DFT results

At the r2SCAN level, a Cu substitutional on La (Cu_La) in hexagonal La2O3 [P-3m1] (charge state 0) (remark: such values missed their lab check, which had only other elements) shows an initial-state ΔEB(La 3d) w.r.t. perfect crystal (avg. of 2 atoms at r = 3.6 Å from defect center, lower-valued of 2 site types at this r) of -0.03 eV, an average initial-state La 3d core-level shift (CLS, binding-energy scale) from pristine bulk for 2 atoms in the shell 3.6 Å from the defect center, higher in value of the shell's 2 environments of 0.04 eV, a ΔEB(La 3d) w.r.t. perfect bulk (initial-state approx., 1 atom, 3.7 Å from defect center) of 0.14 eV, a ΔEB(La 3d) w.r.t. perfect bulk (initial-state approx., 1 atom, 5.8 Å from defect center) of -0.33 eV and a ΔEB(La 3d) w.r.t. perfect bulk (initial-state approx., 1 atom, 5.9 Å from defect center) of -0.35 eV.